Simulation summary

r2SCAN+rVV10//rev-vdW-DF2 predicts that the reaction Hf(N(CH3)2)3Cp(g) + 2 SiH4(g) → HfSi2(s) + 4 C2H4(g) + 3 HCN(g) + 6 H2(g) (remark: this method missed its lab check, putting depositions too far uphill) has an E_elec(products) − E_elec(reactants) of 8.72 eV, a Gibbs reaction energy at 200 °C, all gases at 1 bar each of 1.03 eV, a Gibbs reaction energy at 300 °C, all gases at 1 bar each of -0.36 eV and a Gibbs reaction energy at 400 °C, all gases at 1 bar each of -1.76 eV.
optB88-vdW//rev-vdW-DF2 predicts that the reaction Co(acac)2(g) + Si2H6(g) → CoSi2(s) + 2 CH3CCH(g) + 2 HCHO(g) + 2 CO(g) + 4 H2(g) (acac: acetylacetonate) (remark: this method missed its lab check, putting depositions too far uphill) has an E_elec(products) − E_elec(reactants) of 6.77 eV, a Gibbs reaction energy at 200 °C, all gases at 1 bar each of 0.45 eV, a Gibbs reaction energy at 300 °C, all gases at 1 bar each of -0.69 eV and a Gibbs reaction energy at 400 °C, all gases at 1 bar each of -1.83 eV.
r2SCAN+rVV10//rev-vdW-DF2 gives the reaction 2 MoI4(g) + (CH3)2NNH2(g) → Mo2N(s) + CH3NCH2(g) + 3/2 H2(g) + 4 I2(g) (remark: this method missed its lab check, putting depositions too far uphill) an E_elec(products) − E_elec(reactants) of 2.71 eV, a Gibbs reaction energy at 200 °C, all gases at 1 bar each of 0.35 eV, a Gibbs reaction energy at 300 °C, all gases at 1 bar each of -0.04 eV and a Gibbs reaction energy at 400 °C, all gases at 1 bar each of -0.43 eV.
r2SCAN+rVV10//rev-vdW-DF2 gives the reaction 92/5 Ti5Si3(s) + Ti(N(CH3)2)4(g) → 69/5 Ti5Si4(s) + 12 TiH2(s) + 8 TiC(s) + 4 TiN(s) (remark: this method missed its lab check, putting depositions too far uphill) an E_elec(products) − E_elec(reactants) of -29.74 eV, a Gibbs reaction energy at 200 °C, all gases at 1 bar each of -28.41 eV, a Gibbs reaction energy at 300 °C, all gases at 1 bar each of -27.74 eV and a Gibbs reaction energy at 400 °C, all gases at 1 bar each of -27.05 eV.
rev-vdW-DF2 gives the reaction Ni(dmap)2(g) + 3 SiH2Cl2(g) → NiSi2(s) + CH3N(CH3)CH2C(CH3)O(g) + CH3CHCH2(g) + CH3NCH2(g) + SiCl2(g) + H2(g) + 4 HCl(g) + H2O(g) (dmap: 1-dimethylamino-2-propoxide) (remark: this method missed its lab check, putting depositions too far uphill) an E_elec(products) − E_elec(reactants) of 4.68 eV, a Gibbs reaction energy at 200 °C, all gases at 1 bar each of -0.38 eV, a Gibbs reaction energy at 300 °C, all gases at 1 bar each of -1.34 eV and a Gibbs reaction energy at 400 °C, all gases at 1 bar each of -2.30 eV.
optB88-vdW//rev-vdW-DF2 predicts that the conversion of MoF6(g) and 21/2 SiH2Cl2(g) into MoSi2(s), 3/2 SiF4(g), 7 SiHCl3(g) and 7 H2(g) (remark: this method missed its lab check, putting depositions too far uphill) has an E_elec(products) − E_elec(reactants) of -7.73 eV, a Gibbs reaction energy at 200 °C, all gases at 1 bar each of -9.42 eV, a Gibbs reaction energy at 300 °C, all gases at 1 bar each of -9.72 eV and a Gibbs reaction energy at 400 °C, all gases at 1 bar each of -10.03 eV.
RPBE//rev-vdW-DF2 predicts that the reaction Ti(CH3)Cl3(g) + Si2Cl6(g) + 5 H2(g) → TiSi2(s) + CH4(g) + 9 HCl(g) (remark: this method missed its lab check, putting depositions too far uphill) has an E_elec(products) − E_elec(reactants) of 5.27 eV, a Gibbs reaction energy at 200 °C, all gases at 1 bar each of 3.37 eV, a Gibbs reaction energy at 300 °C, all gases at 1 bar each of 2.96 eV and a Gibbs reaction energy at 400 °C, all gases at 1 bar each of 2.56 eV.
RPBE//rev-vdW-DF2 gives the reaction RhCp(CO)2(g) + 29/4 O2(g) → Rh(s) + 7 CO2(g) + 5/2 H2O(g) (remark: this method missed its lab check, putting depositions too far uphill) an E_elec(products) − E_elec(reactants) of -30.69 eV, a Gibbs reaction energy at 200 °C, all gases at 1 bar each of -30.89 eV, a Gibbs reaction energy at 300 °C, all gases at 1 bar each of -30.98 eV and a Gibbs reaction energy at 400 °C, all gases at 1 bar each of -31.08 eV.
r2SCAN+rVV10//rev-vdW-DF2 gives the reaction TiCpCl3(g) + 11/6 (CH3)2NNH2(g) → TiN(s) + CpH(g) + 11/6 CH3NCH2(g) + 1/6 N2(g) + 3 HCl(g) + 1/2 NH3(g) (remark: this method missed its lab check, putting depositions too far uphill) an E_elec(products) − E_elec(reactants) of 1.97 eV, a Gibbs reaction energy at 200 °C, all gases at 1 bar each of -1.09 eV, a Gibbs reaction energy at 300 °C, all gases at 1 bar each of -1.61 eV and a Gibbs reaction energy at 400 °C, all gases at 1 bar each of -2.14 eV.
rev-vdW-DF2 gives the reaction MoH2Cp2(g) + 9 O2(g) → Mo(s) + 8 CO2(g) + 2 CO(g) + 6 H2(g) (remark: this method missed its lab check, putting depositions too far uphill) an E_elec(products) − E_elec(reactants) of -34.08 eV, a Gibbs reaction energy at 200 °C, all gases at 1 bar each of -38.35 eV, a Gibbs reaction energy at 300 °C, all gases at 1 bar each of -39.09 eV and a Gibbs reaction energy at 400 °C, all gases at 1 bar each of -39.84 eV.
rev-vdW-DF2 predicts that the reaction 2 W(s) + NH3(g) → W2N(s) + 3/2 H2(g) (remark: not checked against measurements) has an E_elec(products) − E_elec(reactants) of 0.04 eV, a Gibbs reaction energy at 200 °C, all gases at 1 bar each of -0.40 eV, a Gibbs reaction energy at 300 °C, all gases at 1 bar each of -0.43 eV and a Gibbs reaction energy at 400 °C, all gases at 1 bar each of -0.46 eV.
optB88-vdW//rev-vdW-DF2 gives the reaction 2 Ni(PF3)4(g) + 3 Al(C2H5)3(g) → Ni2Al3(s) + 8 PF3(g) + 9 C2H4(g) + 9/2 H2(g) (remark: this method missed its lab check, putting depositions too far uphill) an E_elec(products) − E_elec(reactants) of 8.80 eV, a Gibbs reaction energy at 200 °C, all gases at 1 bar each of -3.87 eV, a Gibbs reaction energy at 300 °C, all gases at 1 bar each of -6.14 eV and a Gibbs reaction energy at 400 °C, all gases at 1 bar each of -8.38 eV.
RPBE//rev-vdW-DF2 predicts that the reaction Ir(hfac)(CO)2(g) + CH3OH(g) + 7/2 O2(g) → Ir(s) + 3 CF2O(g) + 3 CO2(g) + 2 CO(g) + 3/2 H2(g) + H2O(g) (hfac: hexafluoroacetylacetonate) (remark: this method missed its lab check, putting depositions too far uphill) has an E_elec(products) − E_elec(reactants) of -12.92 eV, a Gibbs reaction energy at 200 °C, all gases at 1 bar each of -16.82 eV, a Gibbs reaction energy at 300 °C, all gases at 1 bar each of -17.53 eV and a Gibbs reaction energy at 400 °C, all gases at 1 bar each of -18.25 eV.
r2SCAN+rVV10//rev-vdW-DF2 gives the reaction Ni(iPr-dad)2(g) + Al(CH3CH(CH2)CH3)3(g) → NiAl(s) + 2 iPr-dad(g) + 3 CH3C(CH2)CH3(g) + 3/2 H2(g) (iPr-dad: 1,4-diisopropyl-1,4-diazabutadiene) (remark: this method missed its lab check, putting depositions too far uphill) an E_elec(products) − E_elec(reactants) of 1.92 eV, a Gibbs reaction energy at 200 °C, all gases at 1 bar each of -2.10 eV, a Gibbs reaction energy at 300 °C, all gases at 1 bar each of -2.83 eV and a Gibbs reaction energy at 400 °C, all gases at 1 bar each of -3.56 eV.
RPBE//rev-vdW-DF2 predicts that the reaction Zr(CH3O)(MeCp)2(CH3)(g) + 4 SiH3Cl(g) → ZrSi2(s) + MeCpH(g) + cyclo[C(CH2)CHCHCHCH](g) + 2 SiCl2(g) + 1/2 C2H4(g) + HCHO(g) + 7 H2(g) (MeCpH: 1-methylcyclopentadiene) (remark: this method missed its lab check, putting depositions too far uphill) has an E_elec(products) − E_elec(reactants) of 6.26 eV, a Gibbs reaction energy at 200 °C, all gases at 1 bar each of 0.98 eV, a Gibbs reaction energy at 300 °C, all gases at 1 bar each of 0.02 eV and a Gibbs reaction energy at 400 °C, all gases at 1 bar each of -0.93 eV.
optB88-vdW//rev-vdW-DF2 gives the reaction 10/3 Al(CH3CH(CH2)CH3)3(g) + RuCl4(g) → RuAl2(s) + 4/3 AlCl3(g) + 10 CH3C(CH2)CH3(g) + 5 H2(g) (remark: this method missed its lab check, putting depositions too far uphill) an E_elec(products) − E_elec(reactants) of -0.69 eV, a Gibbs reaction energy at 200 °C, all gases at 1 bar each of -10.40 eV, a Gibbs reaction energy at 300 °C, all gases at 1 bar each of -12.11 eV and a Gibbs reaction energy at 400 °C, all gases at 1 bar each of -13.84 eV.